Simulation summary

[DFT (r2SCAN)] BiLa3O6 (space group P21/m, No. 11): elastic shear modulus = 39 GPa, Young's modulus E = 106 GPa
[r2SCAN+rVV10] InSbSe (space group P21/m): elastic shear modulus = 12 GPa, Young's modulus E = 29 GPa
[DFT (r2SCAN)] InAgRb (space group P21/m, No. 11): elastic shear modulus = 7 GPa, Young's modulus E = 19 GPa
[DFT-PBEsol] orthorhombic nickel germanide: elastic shear modulus = 68 GPa, Young's modulus E = 178 GPa
[r2SCAN+rVV10] Sn16Cd15MnAs24P8 (space group P1, No. 1): elastic shear modulus = 27 GPa, Young's modulus E = 70 GPa
[r2SCAN+rVV10] nickeline (NiAs) (space group P63/mmc): elastic shear modulus = 59 GPa, Young's modulus E = 157 GPa
[r2SCAN+rVV10] Rb3Br2Cl (space group P4/mmm, No. 123): elastic shear modulus = 12 GPa, Young's modulus E = 31 GPa
[r2SCAN+rVV10] InCaBr3 (space group Cmcm, No. 63): elastic shear modulus = 10 GPa, Young's modulus E = 27 GPa
[DFT-PBEsol] Pd7RhSm8Sb16 (space group I-4m2, No. 119): elastic shear modulus = 34 GPa, Young's modulus E = 89 GPa
[DFT (r2SCAN)] GaPt2Ca3 (space group Fd-3m, No. 227): elastic shear modulus = 32 GPa, Young's modulus E = 84 GPa
[DFT (r2SCAN)] BiPd40Mg8Sb7 (space group I4/mmm, No. 139): elastic shear modulus = 51 GPa, Young's modulus E = 137 GPa
[DFT (r2SCAN)] Zn2Rh3Sr (space group P6/mmm, No. 191): elastic shear modulus = 54 GPa, Young's modulus E = 141 GPa
[r2SCAN+rVV10] InCu2BS4 (space group I-4, No. 82): elastic shear modulus = 39 GPa, Young's modulus E = 103 GPa
[DFT (r2SCAN)] BaLi2Te2 (space group P-3m1, No. 164): elastic shear modulus = 18 GPa, Young's modulus E = 44 GPa
[r2SCAN+U] RuNiLa2O6 (space group P21/c, No. 14): elastic shear modulus = 53 GPa, Young's modulus E = 144 GPa
[DFT (r2SCAN)] Y10C3Bi4 (space group I4/mmm, No. 139): elastic shear modulus = 41 GPa, Young's modulus E = 104 GPa
[DFT (r2SCAN)] AgCu2La2 (space group P4/mbm, No. 127): elastic shear modulus = 14 GPa, Young's modulus E = 38 GPa
[DFT (r2SCAN)] Rh3BSb (space group P63/mmc, No. 194): elastic shear modulus = 86 GPa, Young's modulus E = 225 GPa
[DFT (r2SCAN)] CaHgC2O6 (space group R-3, No. 148): elastic shear modulus = 21 GPa, Young's modulus E = 58 GPa
[DFT (r2SCAN)] Hf3Sr24SiO32 (space group Pm-3m, No. 221): elastic shear modulus = 60 GPa, Young's modulus E = 148 GPa
[DFT (r2SCAN)] Zn3PdTb4 (space group P4/mmm, No. 123): elastic shear modulus = 35 GPa, Young's modulus E = 90 GPa
[r2SCAN+rVV10] Ba3Si4P6 (space group P21/m, No. 11): elastic shear modulus = 36 GPa, Young's modulus E = 89 GPa
[DFT (r2SCAN)] Al3CuMn2 (space group Cmmm, No. 65): elastic shear modulus = 79 GPa, Young's modulus E = 190 GPa
[r2SCAN+U] FeMo7P16O56 (space group P-1, No. 2): elastic shear modulus = 49 GPa, Young's modulus E = 116 GPa
[DFT (r2SCAN)] Sr2MgAs2O8 (space group P21/c, No. 14): elastic shear modulus = 30 GPa, Young's modulus E = 79 GPa
[r2SCAN+rVV10] BeCd3Se4 (space group I-42m, No. 121): elastic shear modulus = 21 GPa, Young's modulus E = 56 GPa
[r2SCAN+rVV10] CuPtCa (space group Pnma, No. 62): elastic shear modulus = 34 GPa, Young's modulus E = 92 GPa
[r2SCAN+rVV10] InYTe3 (space group Cmc21, No. 36): elastic shear modulus = 12 GPa, Young's modulus E = 31 GPa
[DFT (r2SCAN)] Ti6GaGe (space group P-6m2): elastic shear modulus = 34 GPa, Young's modulus E = 93 GPa
[r2SCAN+rVV10] ZrSc4N4 (space group I4/m, No. 87): elastic shear modulus = 128 GPa, Young's modulus E = 310 GPa
[r2SCAN+U] magnesium metagermanate ilmenite: elastic shear modulus = 108 GPa, Young's modulus E = 271 GPa
[DFT (r2SCAN)] Ag7Au2 (space group P-31m): elastic shear modulus = 29 GPa, Young's modulus E = 81 GPa